ZrCoP [F4̄3m, No. 216] | TASK | effective mass of electrons: 1.83 m_e
ordered Mo₀.₅W₀.₅S₂ [P6̄m2, No. 187] | PET-MAD-S 1.6+D3(BJ) (machine-learned potential) | volume: 17.9 A^3/atom
CdI2-type magnesium bromide [P3̄m1, No. 164], under biaxial strain of +1% in the (0001) plane | PBE+D3(BJ) | total (electronic + ionic) dielectric constant: 6.3
NiTa₂ [Fm3̄m, No. 225], -0.8% uniaxial deformation along [001] | DFT-PBEsol | density of states within about 0.2 eV of the Fermi energy: 1.210 states/eV per atom | strain energy Es: 0.491 meV per atom | axial stress under uniaxial loading (tensile positive): -1.243 GPa
ordered Sc₀.₅In₀.₅N [C2/m, No. 12], under biaxial strain of +3% in the (001) plane | MACE-MPA-0 (machine-learned potential) | strain energy Es: 19.93 meV per atom | mean in-plane stress σ∥ (positive = tensile): 8.193 GPa
ordered K₀.₅Na₀.₅TaSe₃ [P4/mmm, No. 123] | DFT-PBEsol (remark: doubtful) | density of states within about 0.2 eV of the Fermi energy: 0.380 states/eV per atom
AlGaO₃ [R3c, No. 161], under biaxial strain of +2.4% in the (0001) plane | SevenNet-l3i5 (machine-learned potential) | volume: 9.7 A^3/atom
L12 Pt3Fe [Pm-3m] | DFT-PBEsol (remark: not the ground state; doubtful) | C11: 342.7 GPa | νH: 0.341 | polycrystalline longitudinal sound velocity: 4.511 km s⁻¹
AlB₅N₆ [Amm2, No. 38], at a pressure of 2 GPa | GFN1-xTB (tight binding) (remark: doubtful) | directionally averaged hole effective mass (harmonic mean): 1.802 m_e
ordered AlP₀.₅As₀.₅ [P4̄m2, No. 115], under biaxial strain of -1.2% in the (001) plane | GFN1-xTB (tight binding) | strain energy Es: 1.875 meV per atom | mean in-plane stress σ∥ (positive = tensile): -1.187 GPa
ordered AgNaCl₁.₅Br₀.₅ [Pmm2, No. 25] | DFT-PBE | formation energy per atom: -1.11 eV atom⁻¹
wurtzite Si₀.₅Ge₀.₅, under biaxial strain of +2% in the (0001) plane | GFN1-xTB (tight binding) | strain energy Es: 8.983 meV per atom | mean in-plane stress σ∥ (positive = tensile): 2.992 GPa